Crystal, Space group, System, Method, Remark, Result
trigonal IrGe4, P3121, "platinum replacing iridium, 1 in 6", optB88-vdW, -, "near-Fermi-level density of states (DOS, window half-width ≈ 0.4 eV) 0.226 states/eV per atom"
tetragonal CdHgZn2S4, P-42m, "gold replacing zinc, 1 in 8", DFT-LDA, doubtful: it includes the strain energy of another functional's geometry, energy of substitution 2.55 eV
monoclinic HfSnS2Te2, Cm, "neutral tin vacancy (next to 2 S and 4 Te), 36-atom cell", r2SCAN+SOC, "doubtful: the average over energy may be far from the value at the Fermi level itself, and can even change the other way", "near-Fermi-level density of states (DOS, window half-width ≈ 0.4 eV) 0.220 states/eV per atom"
Mg3Sn5O8, Cmm2, "sheet, 2 layers", rev-vdW-DF2, -, cleavage energy Ecl 0.27 J/m^2
hexagonal BaAgBi(11-20) slab, P-6m2, 9.7 Å film, PET-OMat-S (machine-learned potential), -, surface energy 0.50 J/m^2
Rb2K2ZnP2, R3m, -, WC, doubtful: it includes the strain energy of another functional's geometry, K4ZnP2–Rb4ZnP2 mixing energy (R-3m endmembers as reference) 5.146 meV/atom
VAl5, P6322, -, MACE-MPA-0 (machine-learned potential), -, bulk elastic modulus 105 GPa
monoclinic TlNbOBr4, C2, -, rVV10, -, volume 27.5 A^3/atom
marcasite-type ruthenium dinitride(001) slab, -, 5.3 Å film, HSE, doubtful, "theoretical direct gap Eg,dir 0.377 eV"
orthorhombic BaCaZnAs2(110) slab, Cmc21, 8.4 Å film, r²SCAN, -, surface energy 0.85 J/m^2
CdZn2Se3, -, "neutral antisite zinc on the cadmium sublattice in a sheet, 36-atom cell", DFT-LDA, -, conduction band minimum below the vacuum level 4.17 eV
Au3Ag2Sn2, C2/m, "In substituting for Ag, 1 in 8", GGA-PBEsol, -, a-axis length 12.03 Å; b-axis length 3.622 Å; c lattice constant 6.752 Å; mean dopant-site bond length (CN = 12) 3.130 Å; volume change per atom 3.582 %
cubic Ba3Nb4O12, Im-3m, -, HISS, doubtful, "near-Fermi-level density of states (DOS, window half-width ≈ 0.4 eV) 0.147 states/eV per atom"
cubic trizinc dinitride, -, "sulfur replacing nitrogen (site 2 of 2), 1 in 16", r2SCAN+D3(BJ)-ATM, doubtful, energy of substitution -0.20 eV
orthorhombic LaPdSn2(001) slab, Cmcm, 9.3 Å film, rMS-RPBEl, -, theoretical VBM–CBM gap 0.00 eV
tetragonal LaZn2GaGe, P4/nmm, -, r²SCAN, -, a-axis length 4.309 Å; c lattice constant 10.50 Å
monoclinic Li2ZnSiS2Te2, C2, -, HSE, -, volume 23.4 A^3/atom
tetragonal MgLaPd2Zn, I-4m2, "neutral antisite zinc on the palladium sublattice, 25-atom cell, from the pure elements", r²SCAN, -, E_form 1.03 eV
monoclinic HfTa4VC4, P2/m, "neutral tantalum vacancy (site 1 of 2), 30-atom cell", HSE, -, "near-Fermi-level density of states (DOS, window half-width ≈ 0.4 eV) 0.283 states/eV per atom"
Hf7C3, R-3m, "Nb substituting for Hf (site 2 of 4), 1 in 28", GGA-PBEsol, -, "near-Fermi-level density of states (DOS, window half-width ≈ 0.4 eV) 0.587 states/eV per atom"
IrCu8, I4/mmm, "(100) surface, 7.6 Å film", rMS-RPBEl, -, "near-Fermi-level density of states (DOS, window half-width ≈ 0.2 eV) 0.483 states/eV per atom"
tetragonal HfPd2Ag(110) slab, P4/mmm, 7.2 Å film, DFT-LDA, doubtful, "near-Fermi-level density of states (DOS, window half-width ≈ 0.2 eV) 0.435 states/eV per atom"
In2Al3P5, I-4m2, "neutral In-on-Al antisite (site 2 of 2), 30-atom cell, from the pure elements", TPSS, doubtful: it includes the strain energy of another functional's geometry, E_form 0.93 eV
orthorhombic SiSn(100) slab, Pmna, "4.2 Å film, hydrogen-capped", HSEsol+SOC, -, theoretical VBM–CBM gap 2.25 eV